Computed values

Task: estimate the DFT-PBE result for an atomically thin sheet of Cl1 Sc1 Te1 (lattice parameters set to GaTeCl values).
Answer: IP 7.2 eV

Task: estimate the DFT-PBEsol result for a sheet of BSb (+1% biaxial strain in its plane).
Answer: IP 4.6 eV

Q: What does DFT-PBE give for an atomically thin sheet of Sn1 Te2 Zn1 (remark: doubtful)?
A: The IP is 4.2 eV.

Q: What does DFT (LDA) give for an atomically thin sheet of Bi1 S6 Sb3 (uniaxial strain of +0.5% in the sheet plane, transverse to the shortest primitive vector) (remark: doubtful)?
A: The IP is 5.3 eV.

Task: estimate the DFT-PBE result for an atomically thin sheet of S6 Sn1 Zr2.
Answer: IP 6.7 eV

Q: What does RPBE give for an atomically thin sheet of S1 Se1 W1 (uniaxially strained in-plane by +3%, normal to a shortest lattice vector, remaining dimensions unchanged)?
A: The IP is 5.3 eV.

Q: What does PBE+D3 give for a sheet of Sb4Ga2Se6Te3 (+1% biaxial strain in its plane) (remark: doubtful)?
A: The IP is 4.7 eV.

Q: What does WC give for an atomically thin sheet of S1 Se1 Sn1?
A: The IP is 6.2 eV.

Task: estimate the DFT-PBE result for an atomically thin sheet of tin(II) oxide (SnO) (biaxially strained in plane by +2%).
Answer: IP 5.2 eV

Q: What does DFT-PBE give for an atomically thin sheet of stannous telluride (SnTe)?
A: The IP is 4.1 eV.

Task: estimate the rSCAN result for a sheet of CrFeBr6 (-1.6% biaxial strain in its plane) (remark: not the ground state).
Answer: IP 6.9 eV

Task: estimate the DFT (LDA) result for an atomically thin sheet of O2 S3 Se1 Ti1 Zr1 (remark: doubtful).
Answer: IP 5.4 eV